First-principles data

harmonic transition-state theory on RPBE//rev-vdW-DF2 predicts that the reaction CH3OH* → CH3* + OH* on Ru(10-15) (remark: a lower path, on which other bonds change too, may exist) has a lg(k_fwd/s⁻¹) at 200 °C of 0.2, a lg(k_fwd/s⁻¹) at 300 °C of 2.4, a lg(k_fwd/s⁻¹) at 400 °C of 3.9, a log10 of the reverse rate constant in s⁻¹ at 300 °C, per site at unit coverages of -9.6 and a log10 of the reactive sticking coefficient at 300 °C of -10.6.